DFT results

[OFR2] B2 CoAl, point defect Cd_Al, 1 in 16 (remark: doubtful: it includes the strain energy of another functional's geometry): substitution energy = 2.60 eV
[HSE06 hybrid DFT] pilsenite (Bi4Te3), point defect Sn_Bi (6-fold site), 1 in 16: substitution energy = -0.05 eV
[optB88-vdW] SrH2O2 (Pnma), point defect K_Sr, 1 in 8 (remark: doubtful: it includes the strain energy of another functional's geometry): substitution energy = 5.14 eV
[SevenNet-l3i5 (machine-learned potential)] FeCoP4 (P2/m), point defect Sb_P (next to 2 Co, 1 Fe and 1 P), 1 in 16: substitution energy = 1.04 eV
[HSE06 hybrid DFT] Sr2Mn2O5 (Pbam), point defect Pb_Mn, 1 in 8 (remark: not the ground state): substitution energy = 4.24 eV
[PET-OMat-S (machine-learned potential)] SrHfO3 (Cmcm), point defect Ru_Sr (4-fold site), 1 in 8: substitution energy = 8.42 eV
[r2SCAN meta-GGA] NiTi (Pnma), point defect Mo_Ti, 1 in 16: substitution energy = 1.20 eV
[HSE06 hybrid DFT] FeTi2O5 (P-1), point defect F_O (next to 2 Fe and 2 Ti), 1 in 20 (remark: doubtful: it includes the strain energy of another functional's geometry): substitution energy = 0.00 eV
[PET-MAD-S 1.6 (machine-learned potential)] Si6C5Ge (Pm), point defect B_C (site 3 of 5), 1 in 10: substitution energy = 0.81 eV
[HSE06 hybrid DFT] MgZn2O3 (P21/m), point defect Li_Zn (site 2 of 2), 1 in 8 (remark: doubtful: it includes the strain energy of another functional's geometry): substitution energy = 1.01 eV
[PET-OMAD-S (machine-learned potential)] BaZn2GeSi (I4mm), La substituting for Ba, 1 in 5: substitution energy = -0.23 eV
[HSE06 hybrid DFT] Mg5In (C2/m), point defect Zn_Mg (site 3 of 3), 1 in 45: substitution energy = 0.09 eV
[HSE06 hybrid DFT] Ba2Ta2O7 (Cmcm), point defect Sr_Ba (12-fold site), 1 in 8 (remark: doubtful: it includes the strain energy of another functional's geometry): substitution energy = -0.06 eV
[MS0] CdZnSSe (Pmm2), point defect Ga_Zn (site 2 of 3), 1 in 6 (remark: doubtful: it includes the strain energy of another functional's geometry): substitution energy = 1.42 eV
[r2SCAN meta-GGA] ZrCo2BSi (I4mm), Al substituting for B, 1 in 5: substitution energy = 1.09 eV
[r2SCAN meta-GGA] Ni2GaO4 (I41/amd), point defect Fe_Ga, 1 in 4: substitution energy = 1.41 eV
[r2SCAN meta-GGA] ordered Zr0.5Ti1.5Ru (P4/mmm), point defect W_Ti (13-fold site), 1 in 12: substitution energy = 0.98 eV
[WC] ordered Sn0.2Ge0.4Si0.4 (P-1), point defect Al_Sn, 1 in 6 (remark: doubtful: it includes the strain energy of another functional's geometry): substitution energy = 0.08 eV
[N12] Ca2Pt3PdZn4 (C222), Cu substituting for Zn (site 2 of 3), 1 in 12 (remark: doubtful: it includes the strain energy of another functional's geometry): substitution energy = 0.60 eV
[DFT-LDA] Sr3SiO5 (P4/ncc), point defect Ca_Sr (6-fold site), 1 in 12 (remark: doubtful: it includes the strain energy of another functional's geometry): substitution energy = -0.22 eV
[optPBE-vdW] β-Li3PO4, point defect N_O (site 3 of 3), 1 in 16: substitution energy = 5.54 eV
[r2SCAN meta-GGA] Fe2CoGe (F-43m), point defect Sc_Co, 1 in 8: substitution energy = 0.44 eV
[DFT (PBEsol)] SrPd6Si4 (P-6m2), point defect Pt_Pd (12-fold site), 1 in 18: substitution energy = -0.20 eV
[PET-OMat-S (machine-learned potential)] Al7P4As3 (C2), point defect Se_P (site 2 of 2), 1 in 8: substitution energy = 0.11 eV
[TM] K3Au3As2 (R-3m), point defect Cd_Au, 1 in 12 (remark: doubtful: it includes the strain energy of another functional's geometry): substitution energy = 0.67 eV
[SevenNet-0 (machine-learned potential)] Rb3OI (Pm-3m), point defect Br_I, 1 in 7: substitution energy = -0.41 eV
[SevenNet-l3i5 (machine-learned potential)] Pb6STe5 (P-3m1), Bi substituting for Pb (site 2 of 3), 1 in 24: substitution energy = 0.46 eV
[r2SCAN+D3(BJ)] Y2Sc3In3N8 (C2/m), point defect Ge_N (site 3 of 5), 1 in 16: substitution energy = 5.97 eV
[r2SCAN meta-GGA] wurtz-stannite Cu2CdSiS4, point defect Se_S (site 1 of 3), 1 in 16: substitution energy = 0.42 eV
[HSE06+D3(BJ)] HgS (Pmn21), point defect Ga_Hg (4-fold site), 1 in 12 (remark: doubtful: it includes the strain energy of another functional's geometry): substitution energy = -0.73 eV
[DFT (PBEsol)] L1₂-ordered Pt3Ag, vanadium-for-Ag substitution, 1 in 8 (remark: doubtful): substitution energy = -2.37 eV
[PET-OMat-S (machine-learned potential)] In2BNP2 (P3m1), Ge substituting for B, 1 in 4: substitution energy = -0.01 eV